## lead scandium tantalate (space group P4/mmm, #123)
DFT-PBEsol results
remark: doubtful
conduction-band effective mass: 0.44 m_e

## BaSi$_{6}$N$_{8}$ (space group Imm2, #44), biaxial ε$_{∥}$ = -1%, (100) plane
DFT-PBE results
conduction-band effective mass: 1.12 m_e

## ordered GaSe$_{0.25}$S$_{0.75}$ (space group P3m1, #156), biaxial ε$_{∥}$ = +1.5%, (0001) plane
r²SCAN+D3(BJ) results
conduction-band effective mass: 0.20 m_e

## ordered Ga$_{0.8}$Al$_{0.2}$P (space group Imm2, #44), biaxial ε$_{∥}$ = -1.2%, (001) plane
DFT-PBE results
conduction-band effective mass: 0.34 m_e

## Mg$_{2}$ZnO$_{3}$ (space group P$\bar{3}$m1, #164)
mBJ results
conduction-band effective mass: 0.40 m_e

## Pb$_{3}$LaTa$_{3}$O$_{12}$ (space group R3m, #160)
DFT-PBEsol results
conduction-band effective mass: 0.69 m_e

## Cd$_{2}$MnSeTe$_{2}$ (space group Imm2, #44), -3% (001) biaxial strain, out-of-plane dimension fixed
DFT-PBEsol results
remark: doubtful: the gap is so narrow that the bands may be inverted
conduction-band effective mass: 0.23 m_e

## ordered MgGe$_{0.5}$Si$_{0.5}$O$_{3}$ (space group R3, #146), biaxial ε$_{∥}$ = -0.5%, (0001) plane
DFT-PBE results
conduction-band effective mass: 0.41 m_e

## cesium hexafluorosilicate (space group Fm$\bar{3}$m, #225)
DFT-PBEsol results
conduction-band effective mass: 0.50 m_e

## LaScSi$_{2}$O$_{7}$ (space group C2, #5), -3% (001) biaxial strain, out-of-plane dimension fixed
DFT-PBE results
conduction-band effective mass: 2.38 m_e

## ordered Sc$_{0.4}$In$_{0.4}$Ga$_{0.2}$N (space group Cm, #8), shear strain of +3% between the [100] and [010] directions
DFT-PBEsol results
conduction-band effective mass: 0.20 m_e

## ordered W$_{0.5}$Mo$_{0.5}$O$_{3}$ (space group P2$_{1}$, #4)
DFT-PBEsol results
remark: doubtful
conduction-band effective mass: 0.47 m_e